Computed values

Q: What does DFT-LDA give for Hf0.5Zr0.5O2 + 6.25 at.% Sc (cation basis), orthorhombic Pbca, antipolar, with 1.56% of O sites empty to balance the dopant charge (coherent with the (111) plane of the polar phase at +2% biaxial strain, in its own most stable orientation, one SQS supercell (Hf15Zr15Sc2O63)) (remark: not checked against measurements)?
A: The calculated band gap (counting any defect levels) is 3.60 eV.

Task: estimate the HSE06 on r²SCAN+rVV10 geometries result for rock-salt MgO with 2 Be for Mg in 16 formula units (one quasi-random cell, stress-free, space group Cm) (remark: not checked against measurements).
Answer: calculated band gap 6.44 eV